Calculated properties

[rev-vdW-DF2] N(CH3)2(ads) on β-Mo2N(001) (Mo/N-term.) (remark: this method missed its lab check): formation energy (against CH4(g), NH3(g) and H2(g)) = 0.80 eV
[r2SCAN+rVV10//rev-vdW-DF2] adsorbed CCHCHCHCCHC on Rh(111) (remark: the same calculation in rev-vdW-DF2 missed its lab check; the slab's lower magnetic state isn't used): formation energy (against CH4(g) and H2(g)) = 7.30 eV
[DD-PBE0] interstitial oxygen in amorphous indium gallium oxide (In:Ga = 1:2), peroxo site, q = 0 geometry: d(O–Ga) = 1.83 Å, d(O–In) = 2.26 Å, d(O′–In) = 2.14 and 2.45 Å, EF = EC, vs. ½O2 (remark: a learned potential made the glass; not checked against measurements, and a related check on crystals missed; a single hole may be bound too weakly; one site in one model; includes a lasting rearrangement of the glass): formation energy (charge -1) = -0.30 eV
[rev-vdW-DF2] adsorbed OOH on W(110) (remark: this method missed its lab check; some starts fell apart, so it may be short-lived): formation energy (against H2O(g) and H2(g)) = 2.29 eV
[HSE06 (relaxed in HSE06)] interstitial H in loosely packed, low-density amorphous InGaZnO4 (4.75 g/cm³), averaged over sites, EF = CBM, ½H2 reference (remark: a learned potential made the glass; not checked against measurements; some of its traps are shallow in r2SCAN, and may ionise in a larger cell): formation energy (charge -1) = 0.04 eV
[DFT (r2SCAN)] nitrogen substituting for oxygen in amorphous indium gallium zinc oxide (In:Ga:Zn = 3:1:1), average over sites, Fermi energy at the conduction band bottom, with respect to ½N2 and ½O2 (remark: a learned potential made the glass; not checked against measurements, and a related check on crystals missed; a single hole may be bound too weakly): formation energy (charge 0) = 4.59 eV
[r2SCAN+rVV10//rev-vdW-DF2] cyclo[C(CH2CH3)(O)CHCHCHCH] adsorbed on Ir(211) (remark: the same calculation in rev-vdW-DF2 missed its lab check): formation energy (against CH4(g), H2O(g) and H2(g)) = 5.35 eV
[rev-vdW-DF2] Ru(CH3NC(CH3)NCH2) adsorbed on Ru/Si-terminated CsCl-type RuSi(110) (remark: this method missed its lab check): formation energy (against Ru(s), CH4(g), NH3(g) and H2(g)) = 4.96 eV
[rev-vdW-DF2] adsorbed CH3NC on Ru(0001) (remark: this method missed its lab check): formation energy (against CH4(g), NH3(g) and H2(g)) = 1.91 eV
[DFT (r2SCAN)] N on O's site in amorphous In-Ga oxide (In:Ga = 2:1), at an O site originally bonded to Ga at 1.85 Å, Ga at 1.87 Å, In at 2.30 Å, Fermi level at the conduction band minimum, against ½N2 and ½O2 (remark: a learned potential made the glass; not checked against measurements, and a related check on crystals missed; a single hole may be bound too weakly; one site in one model; may include the glass's own relaxation): formation energy (charge 0) = 4.50 eV
[optB88-vdW//rev-vdW-DF2] adsorbed CH3C(CH2)N on Mo(111) (remark: the same calculation in rev-vdW-DF2 missed its lab check): formation energy (against CH4(g), NH3(g) and H2(g)) = 1.27 eV
[DFT (r2SCAN)] an interstitial O2 molecule in amorphous In-Zn oxide (In:Zn = 5:1), at a site beside a void where it rests at charge 0 as a triplet O2 molecule, with O bonded to In at 2.64 Å, and O bonded to In at 2.47 Å, Fermi level at the conduction band minimum, against O2 gas (remark: a learned potential made the glass; not checked against measurements, and a related check on crystals missed; without dispersion; one site in one model): formation energy (charge 0) = 0.50 eV, formation energy (charge -1) = 0.20 eV
[RPBE//rev-vdW-DF2] Al(N(CH3)2)(C2H5) adsorbed on Al-terminated Al3Ta(110) (remark: the same calculation in rev-vdW-DF2 missed its lab check): formation energy (against Al(s), CH4(g), NH3(g) and H2(g)) = 3.07 eV
[r2SCAN+rVV10//rev-vdW-DF2] cyclo[C(CH2)CCCHCH] adsorbed on Sc/Si-terminated ScSi(010) (axes c < a < b) (remark: the same calculation in rev-vdW-DF2 missed its lab check): formation energy (against CH4(g) and H2(g)) = 7.05 eV
[HISS] F on O's site in amorphous In-Zn oxide (In:Zn = 2:1), at an O site originally bonded to In at 2.07 Å, In at 2.15 Å, In at 2.23 Å, In at 2.52 Å, Fermi level at the conduction band minimum, against ½F2 and ½O2 (remark: a learned potential made the glass; not checked against measurements; one site in one model; the ion has left its site, so it's more like an interstitial near a neutral vacancy): formation energy (charge -1) = 0.31 eV
[rev-vdW-DF2] OH adsorbed on the (100) face of CoSi terminated by both cobalt and silicon and already bearing 15.4 silicon adatoms per square nanometer, periodic surface cell of 1.17 square nanometres (remark: this method missed its lab check on clean surfaces; the surface itself rearranges): formation energy (against H2O(g) and H2(g)) = -1.25 eV, change in adsorption energy from the clean surface (positive if weaker) = -0.40 eV